Computed values

With scalar-relativistic r²SCAN, we obtain for an isolated pair of neutral P and Cu atoms (lowest electronic state found) an energy of the next electron configuration found above the lowest (1.1 Å apart) of 0.15 eV, an energy of the next electron configuration found above the lowest (1.2 Å apart) of 0.57 eV and an energy of the next electron configuration found above the lowest (1.3 Å apart) of 0.90 eV.
Calculations on an isolated system of one neutral helium atom and one neutral rhodium atom (lowest-energy electronic solution found) with scalar-relativistic r²SCAN yield an energy of the next electron configuration found above the lowest (2.8 Å apart) of 0.02 eV.
With scalar-relativistic r²SCAN, we obtain for an isolated system of one neutral sulfur atom and one neutral lanthanum atom (lowest-energy electronic solution found) an energy of the next electron configuration found above the lowest (0.3 Å apart) of 0.20 eV, an energy of the next electron configuration found above the lowest (0.35 Å apart) of 0.66 eV, an energy of the next electron configuration found above the lowest (0.9 Å apart) of 0.56 eV, an energy of the next electron configuration found above the lowest (1 Å apart) of 0.16 eV, an energy of the next electron configuration found above the lowest (1.1 Å apart) of 0.17 eV and an energy of the next electron configuration found above the lowest (1.2 Å apart) of 0.62 eV.
With scalar-relativistic r²SCAN, we obtain for an isolated pair of neutral He and Ba atoms (lowest electronic state found) an energy of the next electron configuration found above the lowest (2.4 Å apart) of 0.28 eV, an energy of the next electron configuration found above the lowest (2.6 Å apart) of 0.30 eV, an energy of the next electron configuration found above the lowest (2.8 Å apart) of 0.33 eV, an energy of the next electron configuration found above the lowest (3 Å apart) of 0.35 eV, an energy of the next electron configuration found above the lowest (3.25 Å apart) of 0.39 eV and an energy of the next electron configuration found above the lowest (3.5 Å apart) of 0.42 eV.
Calculations on an isolated pair of neutral Ru and Pb atoms (lowest electronic state found) with scalar-relativistic r²SCAN yield an energy of the next electron configuration found above the lowest (0.4 Å apart) of 0.02 eV, an energy of the next electron configuration found above the lowest (0.45 Å apart) of 0.40 eV, an energy of the next electron configuration found above the lowest (0.5 Å apart) of 0.78 eV, an energy of the next electron configuration found above the lowest (1 Å apart) of 0.08 eV, an energy of the next electron configuration found above the lowest (1.1 Å apart) of 0.59 eV and an energy of the next electron configuration found above the lowest (1.2 Å apart) of 0.36 eV.
With scalar-relativistic r²SCAN, we obtain for an isolated pair of neutral Sc and Kr atoms (lowest electronic state found) an energy of the next electron configuration found above the lowest (1.8 Å apart) of 0.17 eV, an energy of the next electron configuration found above the lowest (2 Å apart) of 0.18 eV, an energy of the next electron configuration found above the lowest (2.2 Å apart) of 0.06 eV, an energy of the next electron configuration found above the lowest (2.6 Å apart) of 0.04 eV, an energy of the next electron configuration found above the lowest (2.8 Å apart) of 0.07 eV and an energy of the next electron configuration found above the lowest (3 Å apart) of 0.08 eV.
Calculations on an isolated pair of neutral Fe and Ir atoms (lowest electronic state found) with scalar-relativistic r²SCAN yield an energy of the next electron configuration found above the lowest (1.3 Å apart) of 0.61 eV, an energy of the next electron configuration found above the lowest (1.4 Å apart) of 0.33 eV, an energy of the next electron configuration found above the lowest (1.5 Å apart) of 0.03 eV, an energy of the next electron configuration found above the lowest (1.6 Å apart) of 0.42 eV, an energy of the next electron configuration found above the lowest (1.8 Å apart) of 0.63 eV and an energy of the next electron configuration found above the lowest (2 Å apart) of 0.47 eV.
With scalar-relativistic r²SCAN, we obtain for an isolated system of one neutral antimony atom and one neutral lanthanum atom (lowest-energy electronic solution found) an energy of the next electron configuration found above the lowest (0.35 Å apart) of 0.21 eV, an energy of the next electron configuration found above the lowest (0.6 Å apart) of 0.04 eV, an energy of the next electron configuration found above the lowest (0.7 Å apart) of 0.04 eV, an energy of the next electron configuration found above the lowest (0.8 Å apart) of 0.02 eV, an energy of the next electron configuration found above the lowest (0.9 Å apart) of 0.42 eV and an energy of the next electron configuration found above the lowest (1 Å apart) of 0.44 eV.
With scalar-relativistic r²SCAN, we obtain for an isolated system of one neutral gallium atom and one neutral rhodium atom (lowest-energy electronic solution found) an energy of the next electron configuration found above the lowest (0.3 Å apart) of 0.94 eV, an energy of the next electron configuration found above the lowest (0.35 Å apart) of 0.54 eV, an energy of the next electron configuration found above the lowest (0.4 Å apart) of 0.78 eV, an energy of the next electron configuration found above the lowest (0.5 Å apart) of 0.06 eV, an energy of the next electron configuration found above the lowest (0.8 Å apart) of 0.95 eV and an energy of the next electron configuration found above the lowest (0.9 Å apart) of 0.43 eV.
With scalar-relativistic r²SCAN, we obtain for an isolated pair of neutral H and Te atoms (lowest electronic state found) an energy of the next electron configuration found above the lowest (0.05 Å apart) of 0.20 eV, an energy of the next electron configuration found above the lowest (0.07 Å apart) of 0.25 eV, an energy of the next electron configuration found above the lowest (0.1 Å apart) of 0.38 eV, an energy of the next electron configuration found above the lowest (0.125 Å apart) of 0.43 eV, an energy of the next electron configuration found above the lowest (0.15 Å apart) of 0.43 eV and an energy of the next electron configuration found above the lowest (0.2 Å apart) of 0.53 eV.
With scalar-relativistic r²SCAN, we obtain for an isolated system of one neutral zirconium atom and one neutral indium atom (lowest-energy electronic solution found) an energy of the next electron configuration found above the lowest (0.8 Å apart) of 0.50 eV, an energy of the next electron configuration found above the lowest (0.9 Å apart) of 0.45 eV, an energy of the next electron configuration found above the lowest (1 Å apart) of 0.31 eV, an energy of the next electron configuration found above the lowest (1.1 Å apart) of 0.13 eV, an energy of the next electron configuration found above the lowest (1.2 Å apart) of 0.01 eV and an energy of the next electron configuration found above the lowest (1.3 Å apart) of 0.07 eV.
With scalar-relativistic r²SCAN, we obtain for an isolated system of one neutral iridium atom and one neutral platinum atom (lowest-energy electronic solution found) an energy of the next electron configuration found above the lowest (0.45 Å apart) of 0.45 eV, an energy of the next electron configuration found above the lowest (0.5 Å apart) of 0.49 eV, an energy of the next electron configuration found above the lowest (0.6 Å apart) of 0.11 eV, an energy of the next electron configuration found above the lowest (0.7 Å apart) of 0.14 eV, an energy of the next electron configuration found above the lowest (0.8 Å apart) of 0.61 eV and an energy of the next electron configuration found above the lowest (1 Å apart) of 0.95 eV.
Calculations on an isolated system of one neutral krypton atom and one neutral rhenium atom (lowest-energy electronic solution found) with scalar-relativistic r²SCAN yield an energy of the next electron configuration found above the lowest (0.35 Å apart) of 0.52 eV, an energy of the next electron configuration found above the lowest (0.45 Å apart) of 0.97 eV, an energy of the next electron configuration found above the lowest (0.9 Å apart) of 0.87 eV, an energy of the next electron configuration found above the lowest (1.1 Å apart) of 0.69 eV, an energy of the next electron configuration found above the lowest (1.3 Å apart) of 0.14 eV and an energy of the next electron configuration found above the lowest (1.4 Å apart) of 0.51 eV.
With scalar-relativistic r²SCAN, we obtain for an isolated system of one neutral nickel atom and one neutral barium atom (lowest-energy electronic solution found) an energy of the next electron configuration found above the lowest (1.6 Å apart) of 0.71 eV and an energy of the next electron configuration found above the lowest (1.8 Å apart) of 0.95 eV.
Calculations on an isolated system of one neutral hydrogen atom and one neutral magnesium atom (lowest-energy electronic solution found) with scalar-relativistic r²SCAN yield an energy of the next electron configuration found above the lowest (0.25 Å apart) of 0.53 eV, an energy of the next electron configuration found above the lowest (0.3 Å apart) of 0.49 eV, an energy of the next electron configuration found above the lowest (0.35 Å apart) of 0.47 eV, an energy of the next electron configuration found above the lowest (0.4 Å apart) of 0.49 eV, an energy of the next electron configuration found above the lowest (0.45 Å apart) of 0.55 eV and an energy of the next electron configuration found above the lowest (0.5 Å apart) of 0.65 eV.
Calculations on an isolated system of one neutral argon atom and one neutral cobalt atom (lowest-energy electronic solution found) with scalar-relativistic r²SCAN yield an energy of the next electron configuration found above the lowest (0.45 Å apart) of 0.81 eV, an energy of the next electron configuration found above the lowest (0.5 Å apart) of 0.25 eV, an energy of the next electron configuration found above the lowest (1 Å apart) of 0.02 eV, an energy of the next electron configuration found above the lowest (1.1 Å apart) of 0.94 eV, an energy of the next electron configuration found above the lowest (1.2 Å apart) of 0.24 eV and an energy of the next electron configuration found above the lowest (1.3 Å apart) of 0.22 eV.